Calculated properties

formula	system	theory	remark	Arrhenius activation energy E_a with the adsorbed state as initial state, T = 250 °C [eV]	lg(k/s⁻¹) for the reaction starting from the adsorbed state, 250 °C	lg(k_rev/s⁻¹), T = 250 °C	log10 of the fraction of impinging molecules that react at 250 °C
a-SiO2 (4.1 OH/nm²)	reaction [C5H13O2Si]* + Ru(chd)(CO)3 → [C5H13O2Si]Ru(chd)(CO)2* + CO (Ru(chd)(CO)3 = tricarbonyl(1,3-cyclohexadiene)ruthenium) at a full inhibitor layer of trimethoxy(propyl)silane (bound by Si(nPr)(OMe)3 + H* → SiC5H13O2* + CH4O; 2.8 per nm²), 1.45 nm² cell, gas at 10 Pa	transition-state theory on HSE06-D3(BJ)//r²SCAN+rVV10	not checked against measurements; an unconfirmed saddle; one patch of a glass that a learned potential made; the slab has a lower form; with estimated vibrations	2.03	-5.6	7.9	-19.0